r2SCAN+rVV10 run on amorphous SiO₂ surface bearing 4.1 OH groups per nm², reaction HCOOH → O2CH* + H* (by O-H scission, opening one of the surface's Si-O bonds), 1.45 nm² supercell (remark: one patch of a glass that a learned potential made; the slab has a lower form) finished: net Bader charge of the reacting Si atom at the TS = 3.33 e, net Bader charge of the reacting H atom at the TS = 0.65 e